Calculated properties

hybrid DFT (HSE06) predicts that an As dangling bond (backed by two Ga and one In) with added OH near the interface of Al2O3 on In0.5Ga0.5As(110) (depth 1.0 Å in In$_{0.5}$Ga$_{0.5}$As, interface 2 = lower (110) In$_{0.5}$Ga$_{0.5}$As face meeting Al$_{2}$O$_{3}$) (remark: one site in one model; the passivant also bonds to other atoms) has a net spin magnetic moment in charge state 0 of 0.00 Bohr magnetons.